VS2F5 (#1) by r2SCAN+U+rVV10 → nearest neighbours (V–F) 1.74 Å, nearest neighbours (S–F) 1.81 Å, nearest neighbours (S–S) 1.86 Å